{"compound": "TaMoS3Se", "space_group": "P3m1, No. 156", "system": "+2% isotropic strain within the (0001) plane", "method": "rev-vdW-DF2", "atomic volume [A^3/atom]": 20.1}